Simulation summary

formula; theory; remark; transition-state enthalpy at 298 K (relative to the separated reactants, singlet path, step 2 of 2) [kJ/mol]
reaction Si(CH3)3(N(CH3)2) + HBr → SiBr(CH3)3 + HN(CH3)2 in the gas phase; ωB97M-V//ωB97X-D3(BJ); this method missed its lab check on activation energies; 3.7